Computed values

At the harmonic transition-state theory on optB88-vdW//rev-vdW-DF2 level, the reaction Ir(MeCp)(chd)* → Ir(cyclo[C(CH2)CHCHCHCH])(chd)* + H* on Ir(211) (chd: 1,3-cyclohexadiene) (remark: the same calculation in rev-vdW-DF2 missed its lab check on barriers; an adsorbate's ring lies on the surface, and has nearly left its metal) shows a log10 of the forward rate constant in s⁻¹ at 200 °C of -1.9, a log10 of the forward rate constant in s⁻¹ at 300 °C of 0.8 and a log10 of the forward rate constant in s⁻¹ at 400 °C of 2.6. According to harmonic transition-state theory on rev-vdW-DF2, the surface reaction MoF5_ads → MoF4_ads + F_ads on Mo(110) with 10.7 × 10¹⁴ cm⁻² of preadsorbed NH (supercell area of 1.12 nm²) (remark: this method missed its lab check on clean surfaces' barriers; the layer rearranges into a higher form than its reference, and a lower one may exist; an adsorbed state may be short-lived; it may split as it lands; the barrier may be too high, as the path starts above the reactants' lowest state; the saddle has no imaginary mode on a rigid slab; may be too fast, as any rise to the separated fragments isn't counted) has a log10 of the forward rate constant in s⁻¹ at 200 °C of 6.5, a log10 of the forward rate constant in s⁻¹ at 300 °C of 7.6 and a log10 of the forward rate constant in s⁻¹ at 400 °C of 8.4. According to harmonic transition-state theory on r2SCAN+rVV10//rev-vdW-DF2, the reaction Ru(CH2CHCHCH2)(PhEt)* + O* → Ru(PhEt)* + CH2CHCHCH2O* on Ru(0001) precovered with 7.5 O per nm² (1.59 nm² cell, PhEt: ethylbenzene) (remark: the same calculation in rev-vdW-DF2 missed its lab check on clean surfaces' barriers; an adsorbate's ring lies on the surface, and has nearly left its metal; an adsorbed state may be short-lived; the barrier may be far too high, as the path may not begin at the reactant's lowest pose; only an estimate, as no saddle converged; may be too fast, as any rise to the separated fragments isn't counted) has a log10 of the forward rate coefficient in s⁻¹ per surface site at 200 °C, for unit coverages of the reactants of -7.8, a log10 of the forward rate coefficient in s⁻¹ per surface site at 300 °C, for unit coverages of the reactants of -4.0 and a log10 of the forward rate coefficient in s⁻¹ per surface site at 400 °C, for unit coverages of the reactants of -1.3. At the harmonic transition-state theory on r2SCAN+rVV10//rev-vdW-DF2 level, CH3OH* dissociation to CH2OH* and H* on the Rh(211) surface with 1.7 preadsorbed EtCp ligands per nm² (supercell area of 1.78 nm²) (remark: the same calculation in rev-vdW-DF2 missed its lab check on clean surfaces' barriers; the slab's lower magnetic state isn't used) shows a log10 of the forward rate constant in s⁻¹ at 200 °C of 8.0, a log10 of the forward rate constant in s⁻¹ at 300 °C of 8.6, a log10 of the forward rate constant in s⁻¹ at 400 °C of 9.1 and a log10 of the backward rate constant in site⁻¹ s⁻¹ at 300 °C and unit coverages of 5.3. According to harmonic transition-state theory on r2SCAN+rVV10//rev-vdW-DF2, the reaction CH3C(CH2)C(CH3)CH3* → dmbd* + H* on Al/Ru-terminated RuAl(110) (dmbd: 2,3-dimethylbutadiene) (remark: the same calculation in rev-vdW-DF2 missed its lab check on barriers; the slab's lower magnetic state isn't used) has a log10 of the forward rate constant in s⁻¹ at 200 °C of 11.5, a log10 of the forward rate constant in s⁻¹ at 300 °C of 11.7, a log10 of the forward rate constant in s⁻¹ at 400 °C of 11.8 and a log10 of the backward rate constant in site⁻¹ s⁻¹ at 300 °C and unit coverages of 7.0.